Computed values

We ran DFT (PBEsol) on AuIrTi6 in Pm-3 (+3% uniaxial deformation along [001], cell otherwise fixed) and found that its average nearest-neighbour interatomic distance is 2.561 Å, its minimum distance from Ti to its nearest neighbors is 2.446 Å and its longest Ti bond length in the first coordination shell is 3.127 Å. We ran DFT (PBE) on wurtzite CdTe in P6_3mc (sheared by +1.5% between the [0001] and [1-100] axes) and found that its average nearest-neighbour interatomic distance is 2.853 Å, its minimum distance from Te to its nearest neighbors is 2.852 Å and its longest Te bond length in the first coordination shell is 2.861 Å.